Simulation summary

Formula, Theory, Remark, "ΔEf [Ta(s), CH₄(g), NH₃(g), H₂(g) reference] [eV]"
Ta((CH3)3CN)(HN(CH3)2)(N(CH3)2)2(NH) adsorbed on N-terminated ε-TaN(10-11), rev-vdW-DF2, this method missed its lab check, 2.86